Simulation summary

crystal	symmetry	case	theory	remark	magnetic moment per atom [μ_B/atom]	experimental value
Co	-	(111) slab, ca. 10 Å thick, outermost cobalt exchanged for palladium	LDA	-	1.06	-
(110)-oriented CuAu-type PtNi surface	-	t_film = 3.8 Å	WC	-	0.62	-
HfVO4	I41md	-	GGA-PBE	-	0.17	-
TiSi	-	(001) slab, ca. 10 Å thick, outermost silicon exchanged for platinum	AM05	-	0.07	-
MnO2	-	(100) slab, roughly 9 angstroms thick	r²SCAN	not the ground state	1.00	-
(0001)-oriented ilmenite-type TiNiO3 surface	-	t_film = 13.6 Å	GGA-PBEsol	not the ground state	0.39	-
IrMgSr3O6	R-3c, No. 167	-	LDA	-	0.07	-
FeCo	-	(110) slab, ca. 8 Å thick, outermost iron exchanged for aluminum	LDA	-	1.23	-
(110)-oriented NiCoMn2 surface	P4/mmm, No. 123	t_film = 8.1 Å	GGA-PBEsol	-	2.07	-
HfMo2TiO8	P2/m	-	GGA-PBEsol	-	0.33	-
HgMnRbCsF6	F-43m, No. 216	-	GGA-PBE	-	0.30	-
FeCo2Se4	C2/m	(001) surface, 5.4 Å film	GGA-PBE	-	0.50	-
CsFe2SiAs	I4mm	-	GGA-PBE	-	0.49	-
(001)-oriented bcc Fe surface	Im-3m, No. 229	t_film = 7.0 Å	optB88-vdW	-	2.51	-
spinel Cr2CdSe4	-	-	PBEsol+U	-	0.86	saturation moment per atom 0.803 μB (spinel)
Fe5Pt3Ni4	Pm	-	r²SCAN	-	1.58	-
Fe4AlGeO8	F-43m	-	GGA-PBEsol	-	1.21	-
FeTe2	-	(010) slab, roughly 9 angstroms thick	r²SCAN+rVV10	-	0.44	-
GdLi	Pm-3m	-	GGA-PBE	-	3.89	-
MnCdCl4	C2/m, No. 12	-	rev-vdW-DF2	-	0.83	-
(110)-oriented B19 AuTi martensite surface	-	t_film = 3.6 Å	GGA-PBEsol	-	0.68	-
(110)-oriented Pd2ZnMn surface	Pmmm, No. 47	t_film = 4.5 Å	RPBE	-	1.15	-
MnSe	-	(001) slab, roughly 8 angstroms thick	PW91	not the ground state	2.32	-
(001)-oriented B20 MnSi surface	-	t_film = 9.0 Å	GGA-PBE	-	0.77	-
Ga6MnLa2	Fm-3m, No. 225	-	GGA-PBEsol	-	0.26	-
Li2CuW2O8	P-1	-	PW91	-	0.08	-
MnFeCoPd3Ni6	Pm	-	r²SCAN	-	1.20	-
VFe	Pm-3m	(110) surface, 6.0 Å film	GGA-PBEsol	doubtful	0.06	-
Ni2PtFe	Pmmm, No. 47	-	r²SCAN	-	1.22	-
MnP2SnSe4S2	-	sheet	LDA	-	0.50	-
FeMn	-	(101) slab, thickness ≈ 8 Å, indexed as {111} in the underlying cubic cell, Co substituted for the outermost Mn	GGA-PBE	doubtful: the cells may be in different spin or electronic states, so their differences needn't come from the stated change	0.81	-
(010)-oriented RuTiO4 surface	Cmmm, No. 65	t_film = 6.7 Å	LDA	-	0.12	-